AgCa2IO6 [R3] was studied in LC-ωPBE, where its calculated E_gap (HOMO-LUMO) equals 8.363 eV.

The C_N defect (next to 2 Ga and 2 In) in ordered In0.25Ga0.75N [Pmm2] (substituted fraction x = 1/16) was studied in DFT (PBEsol), where its net μ_spin per cell equals 0.960 Bohr magnetons and its largest single-site spin moment (m_max) equals 0.317 Bohr magnetons.

The (100) surface of LaScIn [P4/nmm] (9.4 Å film) was studied in DFT (PBEsol) (remark: doubtful: the cells may differ in a second way, such as a distortion that only some of them made, so their differences needn't come from the stated change), where its specific surface energy equals 1.1 J/m2.

The Vac_Hf⁰ defect in Al4C6HfZr2 [R3m] (simulation box of 52 atoms) was studied in DFT (r2SCAN), where its mean radial shift ⟨Δr⟩ of the defect's first neighbours (negative if inward) equals 0.096 Å and its maximum host-atom displacement Δr_max equals 0.146 Å.